DFT results

Al$_2$Ga$_5$InP$_6$Sb$_2$ in Pm / AM05 / ΔE$_{mix}$ vs. R3m In$_3$AlP$_3$Sb and R3m Ga$_3$AlP$_3$Sb 25.15 meV atom⁻¹